At the r²SCAN with HSE06 band edges level, a Re_Hf center in ordered Hf0.5Zr0.5O2 (#4) (ordered phase of the alloy) (remark: spin-orbit coupling matters here, and is left out; less sure for a partly filled d or f shell; the host's gap may be too narrow) shows a (2+/3+) thermodynamic transition level above the valence band edge of 1.63 eV, a (2+/3+) thermodynamic transition level below the conduction band edge of 4.07 eV, a (1+/2+) thermodynamic transition level above the valence band edge of 1.92 eV, a (1+/2+) thermodynamic transition level below the conduction band edge of 3.79 eV, a (0/1+) thermodynamic transition level above the valence band edge of 3.04 eV and a (0/1+) thermodynamic transition level below the conduction band edge of 2.66 eV.
According to harmonic transition-state theory on rev-vdW-DF2, the reaction Co(iPr-dad)2* → Co(CH3CH(CH3)NCHCNCH(CH3)CH3)(iPr-dad)* + H* on Co/Si-terminated CoSi(100) precovered with 10.2 H per nm² (1.56 nm² cell, iPr-dad: 1,4-diisopropyl-1,4-diazabutadiene) (remark: this method missed its lab check on clean surfaces' barriers; any barrier to entering the layer is left out; may be too fast, as any rise to the separated fragments isn't counted) has a log10 γ (reaction probability per gas-phase collision with the surface, no blocking by the layer, 300 °C) of -9.2.
At the HSE06 ΔSCF level, an N atom (bonded to 4 Ga at 1.94 to 2.08 Å; 3.1 Å from the defect's centre; 6.0 Å into the GaN from the interface at the N face (000-1) of GaN) at an N vacancy (charge -1; 6.0 Å into the GaN from the interface at the N face (000-1) of GaN) in a stack of GaN/Si3N4 heterostructure formed on the polar surfaces of GaN (remark: atoms' shifts narrowly missed their lab check; one small model of the interface) shows a ΔBE (N 1s, same atom, with defect minus without) of -0.46 eV.
At the LAK on r²SCAN geometries level, an In atom (bonded to 5 O; to 6 O without the defect; 3.99 Å from the defect) at an O vacancy holding one H (charge -1; as H on metal; the missing O was bonded to 1 In and 2 Ga; nearest metals Ga at 1.7 Å, In at 2.0 Å, Ga at 3.0 Å, Ga at 3.5 Å and Ga at 3.5 Å) in amorphous In-Ga oxide (In:Ga = 1:1) (remark: such values missed their lab check, which had only other elements; a learned potential made the glass; it may ionize in a larger cell; metals trap two of the electrons, and in HSE06 such forms are almost never as stable as charge +1; includes a lasting rearrangement of the glass) shows a ¹¹⁵In quadrupole coupling C_Q (eQV_zz/h) of 286 MHz.
At the rev-vdW-DF2 level, the band of the O-H stretch of weakly hydrogen-bonded OH bonded to Si (one mode per cell) at the reacting site after the step O-HfI3* + H → O-HfI2* + HI (earlier: HfI4 binds at O-H and loses I as HI) on low-cristobalite SiO2(101) (single-silanol coverage: 4.9 nm⁻²) (1.6 nm² supercell) (remark: the product may have lower forms) shows a mean bond distance of the stretching bonds of 0.985 angstrom.
According to r²SCAN ΔSCF on r²SCAN+rVV10 geometries, a C atom (in C2H5; bonded to 2 H and C, and to 3 Cu of the surface) of the adsorbed product of the step ZnEt* → Zn* + Et* (earlier: ZnEt2 dissociates at its bond to Et) on uncovered (111) face of copper (surface concentration Γ = 1.14 nm⁻²) (remark: its lab check passed, but had no case like this; the product may have lower forms) has a C 1s binding energy (referenced to the Fermi level, calibrated to one measured line) of 283.69 eV.
At the rev-vdW-DF2 level, CH3CHOH coadsorbed with EtCp on Rh(111) (EtCp preadsorbed at 1.9 nm⁻²) (1.57 nm² surface supercell) shows a shortest C-Rh distance (adsorbate C, surface Rh) of 2.08 angstrom, a shortest O-Rh distance (adsorbate O, surface Rh) of 2.30 angstrom, a max. C-H bond length (adsorbate) of 1.11 angstrom, a C–C bond length in the adsorbate of 1.51 angstrom, a C–O bond distance in the adsorbate of 1.47 angstrom and an O–H bond distance in the adsorbate of 0.99 angstrom.
At the HSE06-D3(BJ)//r²SCAN+rVV10 level, the etch step (*Ge)GeF3 + H2O(g) → *GeH + GeF3(OH)(g) (H2O breaking the last Ge-Ge back bond; once the site has reacted with 2 F2) on F-Ge(110) surface with each top Ge atom singly terminated (1.36 nm² supercell) (remark: r2SCAN+rVV10 missed its lab check on barriers; a higher saddle may lie on the way; may include the relief of strain in an etched pit; other bonds change too; the saddle covers only a later part of the step; the saddle covers only part of the step) shows an activation energy of the reverse reaction starting from the adsorbed products of 1.05 eV.
According to DFT (PBEsol), a single Au atom adsorbed at a close-packed step of Ir(100) (remark: the same calculation in r2SCAN+rVV10 missed its lab check on metal adatoms) has an atomic adsorption energy at the ascending step edge, relative to the free atom (negative if bound) of -4.240 eV.
According to PBEsol on HSE06 geometries, the Zn_Ga–Mg_Ga center in monoclinic Ga2O3 (charge -1, spin 1/2, on the Ga site with 4 O at a mean 1.84 Å and the Ga site with 6 O at a mean 2.00 Å, about C1 symmetry, nucleus: Zn with 4 O at 1.89 to 1.99 Å, part of the defect, 1.99 Å from the atom with the most spin) (remark: the isotropic part lacks core polarization) has an a_iso(⁶⁷Zn) of -12.9 MHz and a ⁶⁷Zn anisotropic hyperfine constant b (A∥ = a + 2b) of -2.93 MHz.
According to PBEsol on HSE06 geometries, a Na_Al center in wurtzite AlN (#186) (charge +2, spin 1, about C3v symmetry, nucleus: Al with 4 N at 1.86 to 1.92 Å, 1.92 Å from the atom with the most spin, mean of 3 alike) (remark: the ground state is unsure; may be spin-contaminated) has an e²qQ/h of ²⁷Al of 5.96 MHz and a Voronoi atomic spin population ρ of 0.001 electrons.
According to HSE06 hybrid DFT, V_O–2H complex near the interface of a-Al2O3 on a-SiO2 (1.7 Å into the a-SiO2 from interface 1) (remark: one site in one model) has a spin-only total magnetic moment of the supercell, charge state 0 of 0.00 μ_B.
At the r²SCAN+rVV10 level, one H atom on free-standing monolayer h-BN with a four-atom hole (one N and its three neighbours) whose 6 rim atoms each carry one H (remark: changing places with one of the sheet's atoms may be far easier) shows a ΔZPE (transition state minus adsorbed state) for passage through the sheet of 0.04 eV.
According to harmonic transition-state theory on rev-vdW-DF2, the reaction CoCl2* + SiI3* → CoCl* + SiClI3* on Co/Si-terminated CoSi2(110) (remark: this method missed its lab check on barriers; close to its periodic image, so may depend on the cell's size; only an estimate, as no saddle converged) has a base-10 logarithm of the per-site forward rate constant in s⁻¹ at 200 °C and unit coverages of 4.2, a base-10 logarithm of the per-site forward rate constant in s⁻¹ at 300 °C and unit coverages of 5.8, a base-10 logarithm of the per-site forward rate constant in s⁻¹ at 400 °C and unit coverages of 7.0 and a common logarithm of the rate constant of the back reaction in s⁻¹ per site, at 300 °C and unit coverages of 7.6.
According to r²SCAN + Landauer transport, boron at the Σ11 [1-10](332) symmetrical tilt grain boundary in body-centered cubic tungsten (interstitial solute, N/A = 4.25 nm⁻²) (remark: this method missed its lab check on pure metals' clean boundaries; the functionals differ widely on the added resistance; may not be converged) has an additional specific resistance due to the solute of 0.040 fΩ m², a resistance–area product (RA) of 1.78 fΩ m², a mean reflection coefficient for electrons of 59.9 % and a Landauer conductance per unit area of 0.3363 ×10¹⁵ S/m².
At the PBEsol on r²SCAN+rVV10 geometries level, w-Al0.833Mg0.083Hf0.083N with a 180° domain wall on (11-20) ((11-20) armchair IDB, one 240-site random-alloy cell) (remark: not checked against measurements) shows a domain-wall energy of 258 mJ/m² and a mean areal energy barrier for flat-wall motion over one step of 213 mJ/m².
At the r²SCAN ΔSCF on r²SCAN+rVV10 geometries level, a surface Zn atom (bonded to 3 O, and to F of the adsorbate; level with the adsorbate-free surface's top heavy atom) beside intact adsorbed MoF6 on bare wurtzite ZnO(10-10) surface (surface concentration Γ = 0.75 nm⁻²) (remark: its lab check passed, but had no case like this; at best metastable, as a reacted form is lower; a bond of the surface opens) shows a Zn 2p3/2 relative binding energy (substrate line set to zero) of 0.76 eV, an initial-state contribution to the Zn 2p3/2 core-level shift relative to the substrate peak of 0.47 eV and a final-state contribution to the Zn 2p3/2 core-level shift relative to the substrate peak of 0.29 eV.
According to HSE06 on r²SCAN geometries, a Ga atom (bonded to 4 O; 3.27 Å from the defect) at an O vacancy (charge +2; the missing O was bonded to 2 In and 2 Ga; nearest metals Ga at 2.1 Å, In at 2.3 Å, Ga at 2.4 Å, In at 2.7 Å and Ga at 3.3 Å) in a-In–Ga–Zn–O with cation ratio In:Ga:Zn = 2:3:1 (remark: such values missed their lab check; a learned potential made the glass; the sign means little, as η is near 1) has a ⁷¹Ga C_Q of 18.7 MHz.
At the r²SCAN+rVV10//rev-vdW-DF2 level, loss of CO from adsorbed RuCl2(CO)3, giving RuCl2(CO)2* and CO*, on Al-terminated RuAl(100) already carrying 1.9 CH3CH(CH2)CH3 per nm² (1.07 nm² surface supercell) (remark: the same calculation in rev-vdW-DF2 missed its lab check on clean surfaces' barriers) shows a transition-state level on the energy profile, with the gas-phase reactant as zero of -3.83 eV and a change in apparent activation energy relative to the clean surface, both measured from the gas phase of 0.07 eV.
According to ωB97X-D3(BJ), gaseous VO(SiCl3)Cl2 (remark: a species has a lower, rearranged form) has a net dipole moment of 0.68 D.
At the PBEsol on HSE06 geometries level, a Nb_C center in C (#227) (0 charge state, electron spin 1/2, approximately tetragonal (D2d) center) shows a total spin population on the C atoms of 0.38 electrons and a total spin population on the Nb atoms of 0.62 electrons.
At the HSE06 hybrid DFT level, the Mg_Al–Hf_Al center in α-Al2O3 (charge +1, spin 1/2, about C1 symmetry, nucleus: O with 4 Al at 1.89 to 2.07 Å, 2.37 Å from the atom with the most spin) shows an oxygen-17 hyperfine interaction tensor eigenvalue closest to zero of 11.8 MHz, an intermediate-magnitude principal value of the ¹⁷O hyperfine tensor of 12.0 MHz, a ¹⁷O principal hyperfine coupling constant (largest in magnitude) of -138 MHz and a core spin-polarisation contribution to A_iso(¹⁷O) of 41.8 MHz.
At the PBEsol ΔSCF on HSE06 geometries level, a Si atom (bonded to 4 Si at 2.36 to 2.53 Å; 4.2 Å from the defect's centre; 7.1 Å into the Si from the interface) at interstitial H (charge -1; 8.5 Å into the Si from the interface) in a stack of Si(111)–SiO2 interface (remark: atoms' shifts narrowly missed their lab check; one small model of the interface; the frozen core made Si's shifts 12% too large in test molecules) shows a ΔBE(Si 2p) vs. the interior mean of defect-free Si of -0.66 eV, an initial-state contribution to the Si 2p core-level shift relative to the mean line position inside the defect-free Si of -0.57 eV and a final-state shift ΔEFS(Si 2p) from the mean line inside defect-free Si of -0.09 eV.
At the r2SCAN meta-GGA level, Cl_i migration in Hf (#194) (2D migration within the (001) plane, highest saddle point, Cl with 6 Hf neighbours, host Hf relaxed off-site) shows a minimum Cl-Hf distance of 2.33 angstrom, an off-centre distance of chlorine from the closest ideal hafnium site (vacated) of 1.58 angstrom and a Cl hop length of 1.54 angstrom.